N on O's site near the interface of amorphous HfO2 on amorphous In3GaZn2O8, 6.4 Å into the amorphous In3GaZn2O8 from interface 1, at a site bonded to 1 Ga + 2 In + 1 Zn / HSE (remark: one site in one model; a metastable level; the glass itself may hold the carrier; this method missed its lab check) / transition level above valence band of amorphous In3GaZn2O8 (0/-1): 1.73 eV / transition level below conduction band of amorphous In3GaZn2O8 (0/-1): 0.53 eV / transition level above valence band of amorphous HfO2 (0/-1): 1.89 eV / transition level below conduction band of amorphous HfO2 (0/-1): 3.67 eV